Computed values

Crystal  Symmetry  System  Theory  Remark  Result
orthorhombic Sr3Al2SnGe  Imm2  -  PBEsol  -  DOS within ~0.2 eV of E_F 0.312 states/eV per atom; Hill shear modulus 28.88 GPa; E_Hill 70.22 GPa; ν_H 0.216; polycrystalline longitudinal sound velocity 4.391 km s⁻¹; isotropic aggregate V_S 2.644 km s⁻¹
Hf2FeRh  P4/mmm  -  PBEsol  -  DOS within ~0.2 eV of E_F 0.631 states/eV per atom; mean Fermi velocity ⟨v_F⟩ 4.368 10⁵ m/s; degree of spin polarisation around E_F 33.74 %; largest local magnetic moment (spin contribution) 0.919 μB
Fe5Al4Si  P4/mmm  +3% biaxial strain in the (110) plane, other dimensions held  HSE06  doubtful: the cell isn't fully relaxed  DOS within ~0.2 eV of E_F 0.241 states/eV per atom; degree of spin polarisation around E_F -27.54 %; largest local magnetic moment (spin contribution) 2.814 μB; energy relative to the unstrained structure 57.16 meV/atom; direction-averaged in-plane stress σ_ip (positive for tension) 5.353 GPa
monoclinic Ir4In4AlB  C2/m  -  HSE06  -  DOS within ~0.2 eV of E_F 0.266 states/eV per atom
monoclinic ScHfTi2O4  P2/m  lattice fixed to that of ScHfTi2N4  MS2  -  DOS within ~0.2 eV of E_F 0.491 states/eV per atom
cubic Ti2Rh6B  Fm-3m  -  r2SCAN  -  DOS within ~0.2 eV of E_F 0.562 states/eV per atom
hexagonal LiSnP  P63mc  -  LDA  -  DOS within ~0.2 eV of E_F 0.291 states/eV per atom
orthorhombic Au3Zn  Cmmm  lattice fixed to that of Au3Ag  HSE03  -  DOS within ~0.2 eV of E_F 0.216 states/eV per atom